BZO (space group #221), cubic perovskite, ideal tensile test along [111], cell free to relax under zero stress in the other components by HSE06 on r2SCAN geometries (remark: past the first instability in r2SCAN; on a coarse k-mesh that may miss the band edges) → band gap (at r2SCAN's highest stress) 0.54 eV
Sr-alloyed rock-salt CaO containing 1 Sr in place of Ca per 16 formula units, fully relaxed by HSE06 on r2SCAN+rVV10 geometries (remark: not checked against measurements) → energy relative to 0.937 rock-salt CaO + 0.063 rock-salt SrO 18.0 meV per formula unit
alpha-aluminium oxide (space group #167), Ge–Ge complex (Ge_Al–Ge_Al), charge +1, spin 1/2, about C3 symmetry, nucleus: Ge with 6 O at 1.87 to 1.94 Å, part of the defect, 2.84 Å from the atom with the most spin by PBEsol on HSE06 geometries (remark: this charge is never the stable one) → quadrupole coupling eQVzz/h of ⁷³Ge -6.20 MHz, net spin on the atom (in its Voronoi cell) -0.001 electrons
aqueous cleavage of the Si-Si bond of SiH(OSiH3)(SiH3)-SiH3 (a cluster model of silicon's native oxide) by HF with H3O⁺, adduct-free direct pathway, 1 M etchant as a preformed complex, 3 added explicit waters by ωB97M-V/C-PCM//B3LYP-D4 (remark: this method missed its lab check) → Gibbs energy barrier at 25 °C (largest rise from the reactants or any minimum reached first) 158.1 kJ/mol, log10 of the Eyring rate per bond in s⁻¹ (25 °C, 1 mol/L of preassociated etchant) -14.9
gas-phase ligand exchange Ti(CH3)2CpCl + Al(CH3)3 → Ti(CH3)3Cp + Al(CH3)2Cl by transition-state theory with Eckart tunneling on ωB97M-V//ωB97X-D3(BJ) (remark: not checked against measurements; overstated, as the saddle lies below the reactants) → log10 of the reaction probability per collision (100 °C, high-pressure limit) -3.3, log10 of the reaction probability per collision (200 °C, high-pressure limit) -3.6, log10 of the reaction probability per collision (300 °C, high-pressure limit) -4.0, log10 of the reaction probability per collision (400 °C, high-pressure limit) -4.3
PO* dissociation to O* and P* on the Rh(100) surface by harmonic transition-state theory on optB88-vdW//rev-vdW-DF2 (remark: the same calculation in rev-vdW-DF2 missed its lab check on barriers) → log10 of the forward rate constant in s⁻¹ (200 °C) -3.3, log10 of the forward rate constant in s⁻¹ (300 °C) -0.5, log10 of the forward rate constant in s⁻¹ (400 °C) 1.5, log10 of the backward rate constant in s⁻¹ (300 °C, per site at unit coverages) -0.3
hydroxylated monoclinic ZrO2(-111), with 4.5 bridging OH per nm², C atom (bonded to 2 H and 2 C; one of 2 alike) of intact adsorbed BuPO3H2, coverage 0.75 per nm² by PBEsol ΔSCF on r2SCAN+rVV10 geometries (remark: its lab check passed, but had no case like this; at best metastable, as a reacted form is lower) → core-level C 1s binding energy (from the vacuum level of the adsorbate-free surface, calibrated to one measured line) 290.13 eV
F-terminated Si(100)-(2×1) (one F per dimer atom), O atom (in C6H15O3Si; bonded to C and Si; one of 3 alike) of reacted Si(OEt)4 (split into C6H15FO3Si (with F from the slab, with no bond to the surface) and C2H5O (on Si)), coverage 0.85 × 10¹⁴ cm⁻² by r2SCAN on r2SCAN+rVV10 geometries (remark: other products may be lower) → Bader charge of O (ground state) -1.39 e, Bader charge of O (with the core hole, counting its charge) -0.77 e, adsorbate's gain of Bader electrons with the core hole (which overstates the charge transfer) 0.10, range of the initial-state O 1s shifts over the like atoms (highest less lowest) 0.12 eV
monoclinic HfO2 (space group P21/c), Y on Hf's site next to interstitial Cu, charge +1, spin 1/2, about C1 symmetry, nucleus: Y with 7 O at 2.16 to 2.34 Å, part of the defect, 3.0 Å from the atom with the most spin by PBEsol on HSE06 geometries (remark: hardly checked against measurements for such a metal; the isotropic part lacks core polarization) → isotropic ⁸⁹Y hyperfine coupling a 1.25 MHz, axial ⁸⁹Y hyperfine coupling b (A∥ = a + 2b) 0.06 MHz
reaction Ni(tmeda)Cl2* + Si* → Ni(tmeda)Cl* + SiCl* on Ni/Si-terminated NiSi(111) precovered with 2.6 Si per nm², 1.54 nm² cell, tmeda: tetramethylethylenediamine by harmonic transition-state theory on optB88-vdW//rev-vdW-DF2 (remark: the same calculation in rev-vdW-DF2 missed its lab check on clean surfaces' barriers; an adsorbed state may be short-lived; may be too fast, as any rise to the separated fragments isn't counted; further bonds break past the saddle) → log10 of the forward rate constant in s⁻¹ (200 °C, per site at unit coverages) 7.7, log10 of the forward rate constant in s⁻¹ (300 °C, per site at unit coverages) 8.6, log10 of the forward rate constant in s⁻¹ (400 °C, per site at unit coverages) 9.2
amorphous indium-zinc oxide (1:1 In:Zn), nearest metal to an H on metal at an O vacancy holding two H (charge +2) by LAK ΔSCF on r2SCAN geometries (remark: not checked against measurements; a learned potential made the glass; without the cell's charged background, about 0.2 eV higher per unit of positive charge; some sites include a lasting rearrangement of the glass) → core-level In 3d binding-energy shift (relative to its element's mean in the defect-free film, mean over 4 sites where that is In) 0.24 eV, core-level In 3d binding-energy shift (relative to its element's mean in the defect-free film, lowest of 4 sites where that is In) 0.01 eV, core-level In 3d binding-energy shift (relative to its element's mean in the defect-free film, highest of 4 sites where that is In) 0.47 eV
normal Si–Si bond plus one extra F atom near the interface of SiO2 with strain-relaxed Si0.25Ge0.75(001), 0.7 Å deep in Si0.25Ge0.75, measured from interface 2 by HISS (remark: one site in one model; not checked against measurements) → binding energy (positive if bound) relative to a free F atom (charge 0 before and after) 3.63 eV, binding energy (positive if bound) relative to a free F atom (Fermi level at the VBM of Si0.25Ge0.75) 4.23 eV
α-cristobalite SiO2(101) with 4.9 single silanols per nm², band of the O-H stretch of OH bonded to Hf and Sn (one mode per cell) at the reacting site after the step Sn-O-H* + HfCl4 → Sn-O-HfCl3* + HCl (earlier: SnCl4 binds at O-H and loses Cl as HCl, then H2O replaces the grafted group's Cl with OH, releasing HCl (three times)), 1.6 nm² cell by r2SCAN+rVV10 (remark: the product may have lower forms) → mean length of the stretching bonds 0.964 Å, Cartesian force constant between the bond's two atoms (along the bond) 49.2 eV/Å²
amorphous gallium-zinc oxide (2:1 Ga:Zn), O atom (bonded to 2 Ga and 1 Zn; 2.77 Å from the defect) at an O vacancy holding two H (charge +2; as one H on metal and a hydroxyl; the missing O was bonded to 2 Ga and 2 Zn; nearest metals Ga at 1.9 Å, Zn at 1.9 Å, Ga at 2.4 Å, Zn at 2.5 Å and Zn at 3.3 Å) by r2SCAN (remark: not checked against measurements; a learned potential made the glass; without the cell's charged background, about 0.2 eV higher per unit of positive charge; with the core hole its sign may differ) → initial-state O 1s binding-energy shift (relative to its element's mean in the defect-free film) -0.05 eV, initial-state O 1s binding-energy shift (relative to the same atom without the defect) -0.04 eV
interstitially incorporated O close to where the SiO2 film meets the Si(001) substrate in model 3, 6.7 Å into the Si from interface 2, bonded to 2 Si at charge 0 by r2SCAN (remark: one site in one model; shallow levels aren't counted) → stable charge across the gap of Si 0.00 e
N diffusion along the coincidence interface of Ru(0001) with O-terminated α-quartz SiO2(0001), 13:4 heterointerface supercell, azimuthal angle 13.9°, misfit strain of -0.9% and -0.9% accommodated in SiO2 by RPBE (remark: the same calculation in r2SCAN missed its lab check; an idealized interface) → energy of the substitutional N above the most stable state of N there 1.10 eV
MgSe2Zn (space group #115), Au on the Mg site (Au_Mg), atomically ordered alloy, each species in equilibrium with its pure elemental phase by HSE06 (remark: a lower state may be missing; not checked against measurements) → formation energy with Fermi level in mid gap 3.47 eV, most stable charge with Fermi level in mid gap -1 e, formation energy with Fermi level at valence band top (charge +1) 3.45 eV, formation energy with Fermi level at valence band top (charge 0) 3.84 eV, formation energy with Fermi level at valence band top (charge -1) 4.94 eV
Al(C2H5)2Cp adsorbed on Al/Ru-terminated RuAl(110) by rev-vdW-DF2 (remark: an adsorbate's ring lies on the surface, and has nearly left its metal) → zero-point energy change on adsorption -0.08 eV, net Bader charge on the adsorbate -0.24 e, work function change on adsorption (one adsorbate per 1.77 nm²) -0.66 eV, highest harmonic wavenumber of the adsorbate 3077 cm-1
WF_ad on the Si termination of tetragonal WSi2(112) already bearing F adatoms at an areal density of 9.6 nm⁻², slab cell with a surface area of 1.24 nm² by RPBE//rev-vdW-DF2 (remark: the same calculation in rev-vdW-DF2 missed its lab check on clean surfaces; the surface itself rearranges; may include a further rebuilding of the surface) → formation energy (against W(s), HF(g) and H2(g)) 0.38 eV, change in adsorption energy from the clean surface (positive if weaker) 1.21 eV
wurtzite gallium(III) nitride (space group #186), B–Sc complex (B_Ga–Sc_Ga), Cs-symmetric defect, net charge +1 by r2SCAN → mean distance from B to 3 N neighbours (for the defect's B) 1.514 Å, net spin moment 1 μB
amorphous Si40O70 (SiOₓ, x = 1.75), reaction Si-O + H2 → Si-H + H-O of one molecule with one Si-O bond, before reaction, molecule next to a 1.62 Å scissile bond chosen as representative, where the attacked silicon has 4 O ligands and the leaving oxygen binds 2 Si at 125° to the bond by r2SCAN+rVV10 (remark: the glass is a bond-switching model) → Bader charge of the attacked Si 3.26 e, Bader charge of the leaving O -1.62 e, Bader charge of the molecule's attacking H 0.00 e, Bader charge of the transferred H -0.01 e
amorphous InGaZnO_x (In/Ga/Zn molar ratio 2/3/1), O atom (bonded to 1 In, 2 Ga and 1 Zn at 1.88 to 2.13 Å), quenched, defect-free, sample ID 5 by r2SCAN with semicore states (remark: such values missed their lab check; a learned potential made the glass) → quadrupole coupling C_Q of ¹⁷O -2.17 MHz
amorphous indium-gallium oxide (3:1 In:Ga), O atom (bonded to 2 In and 2 Ga; 3.97 Å from the defect) at an O vacancy (charge +2; the missing O was bonded to 3 In and 1 Ga; nearest metals In at 1.9 Å, In at 2.2 Å, Ga at 2.4 Å, In at 2.6 Å and In at 3.3 Å) by HSE06 on r2SCAN geometries (remark: such values missed their lab check; a learned potential made the glass) → quadrupole coupling C_Q of ¹⁷O 2.95 MHz
wurtzite-phase Al0.67Sc0.33N(0001) layer between two molybdenum (110) contacts held at the same potential, 8 cation planes thick, ordered alloy with zigzag chains of the rarer cation, bcc Mo strained to fit the film, abrupt single-domain model, with Hf in place of all the outermost cations at its top interface, at the top electrode by LDA on r2SCAN+rVV10 geometries (remark: the same calculation in r2SCAN+rVV10 missed its lab check; includes any change in the interface's bonding) → change in the electron barrier on polarization switching (pointing away from the electrode minus toward it) -0.01 eV
CdMg3Te4 (space group #215), interstitial Co atom (Co_i), atomically ordered alloy, each species in equilibrium with its pure elemental phase by r2SCAN+rVV10 with HSE06 band edges (remark: a lower state may be missing; not checked against measurements) → formation energy with Fermi level in mid gap 1.75 eV, most stable charge with Fermi level in mid gap 1 e
β-Ga2O3 (space group C2/m), Al on Ga's site next to a vacancy of O, on the O site with 3 Ga neighbours at a mean 1.91 Å and the Ga site with 6 O neighbours at a mean 2.00 Å, net spin 0 μB at charge +2 and 1 μB at charge +1, in a metastable form at charge +2 by HSE06 (remark: one charge is never the lowest (negative U); the pair isn't bound at some charges; such values missed their lab check) → relaxation energy (charge +2, from the geometry of charge +1) 1.86 eV
amorphous indium-zinc oxide (2:1 In:Zn), O atom (bonded to 4 In at 2.13 to 2.23 Å), quenched, defect-free, sample ID 5 by LAK on r2SCAN geometries (remark: such values missed their lab check; a learned potential made the glass) → quadrupole coupling C_Q of ¹⁷O -2.17 MHz
La-incorporated HfO2/SiO2 on Si(001), Si atom (bonded to 1 O at 1.64 Å, 1 Cl at 2.04 Å and 2 Si at 2.36 to 2.37 Å; bonded to the added Cl; 0.5 Å into the Si from the Si/SiO2 interface at the channel's lower face) at a Si dangling bond (backed by two Si and one O) with added Cl (charge 0; 0.4 Å into the amorphous SiO2 from the Si/SiO2 interface at the channel's lower face) in a stack by PBEsol ΔSCF on HSE06 geometries (remark: atoms' shifts narrowly missed their lab check; one small model of the interface; the frozen core made Si's shifts 12% too large in test molecules) → core-level Si 2p binding-energy shift (relative to the mean line inside the Si without the defect) 1.60 eV, initial-state part of the Si 2p shift (relative to the mean line inside the Si without the defect) 1.05 eV, final-state (screening) part of the Si 2p shift (relative to the mean line inside the Si without the defect) 0.55 eV
aqueous cleavage of the Si-O bond of Si(OH)2-O in the ring Si(OH)2O(SiH2O)3 (a cluster model of SiO2) by two HF, 1 M pre-complexed etchant, +3 explicit H2O, associative route by r2SCAN-D4/SMD//B3LYP-D4 (remark: this method missed its lab check) → Gibbs energy barrier at 25 °C (largest rise from the reactants or any minimum reached first) 50.4 kJ/mol, log10 of the Eyring rate per bond in s⁻¹ (25 °C, 1 mol/L of preassociated etchant) 4.0
alpha-quartz germanium oxide (space group #152), Al–Al complex (Al_Ge–Al_Ge), charge -1, spin 1/2, about C1 symmetry, nucleus: O with 1 Ge at 1.71 Å and 1 Al at 1.73 Å, 2.73 Å from the atom with the most spin by r2SCAN on HSE06 geometries → quadrupole coupling eQVzz/h of ¹⁷O -5.66 MHz, net spin on the atom (in its Voronoi cell) 0.074 electrons
amorphous indium-gallium oxide (2:1 In:Ga), O atom (neighbours In at 2.09 Å (which has 6 O), In at 2.12 Å (6 O), In at 2.16 Å (6 O)), pristine, quenched model 3, 1 eV broadening, energies calibrated against the measured ZnO peak by r2SCAN with a full core hole (remark: such values missed their lab check; a learned potential made the glass) → onset of the O K-edge absorption (where the cross-section reaches 0.25 Mb) 531.23 eV, centroid of the O K-edge absorption (over 528 to 548 eV) 538.30 eV, peak energy of the O K-edge absorption (1st of 3 peaks) 533.0 eV, peak energy of the O K-edge absorption (2nd of 3 peaks) 537.2 eV, peak energy of the O K-edge absorption (3rd of 3 peaks) 539.1 eV
C (space group Fd-3m), interstitial C, charge -2, Cs symmetry, local vibrational mode: the highest of 3 found about its light atoms, mainly a stretch of C-C by HSE06 at r2SCAN's lattice (remark: the structure may be metastable in r2SCAN) → harmonic wavenumber 1901 cm-1